[r2SCAN] orthorhombic GdZn3 (No. 63): Gd-5d N(EF) per eV per Gd atom = 1.04, Gd-4f N(EF) per eV per Gd atom = 0.055, Zn-3d N(EF) per eV per Zn atom = 0.010
[r2SCAN] tetragonal YbHfRh2 (No. 123): Yb-5d N(EF) per eV per Yb atom = 0.28, Yb-4f N(EF) per eV per Yb atom = 3.53, Hf-5d N(EF) per eV per Hf atom = 0.34, Rh-4d N(EF) per eV per Rh atom = 0.37
[r2SCAN] Ba2MgSn (Fm-3m): Ba-5d N(EF) per eV per Ba atom = 0.23, Sn-5s N(EF) per eV per Sn atom = 0.032, Sn-5p N(EF) per eV per Sn atom = 0.090
[r2SCAN] orthorhombic CaPd6Zn5 (No. 65): Ca-3d N(EF) per eV per Ca atom = 0.22, Pd-4d N(EF) per eV per Pd atom = 0.10, Zn-3d N(EF) per eV per Zn atom = 0.006
[r2SCAN] orthorhombic MgCu2Si (No. 63): Cu-3d N(EF) per eV per Cu atom = 0.12, Si-3p N(EF) per eV per Si atom = 0.45
[r2SCAN] tetragonal La2RhAu3Sn4 (No. 115): La-5d N(EF) per eV per La atom = 0.79, La-4f N(EF) per eV per La atom = 0.11, Rh-4d N(EF) per eV per Rh atom = 0.88, Au-5d N(EF) per eV per Au atom = 0.10, Sn-5s N(EF) per eV per Sn atom = 0.066, Sn-5p N(EF) per eV per Sn atom = 0.36
[r2SCAN] Cs2HgZn3F12 (C2/m): Hg-5d N(EF) per eV per Hg atom = 0.33, Zn-3d N(EF) per eV per Zn atom = 0.34, F-2p N(EF) per eV per F atom = 0.21
[r2SCAN] Ba2AuGa5 (Cmcm): Ba-5d N(EF) per eV per Ba atom = 0.46, Au-5d N(EF) per eV per Au atom = 0.066, Ga-4s N(EF) per eV per Ga atom = 0.030, Ga-4p N(EF) per eV per Ga atom = 0.38